First-principles data

## Mg4SrLa (F-43m, No. 216)
SCAN results
E_f: -0.11 eV atom⁻¹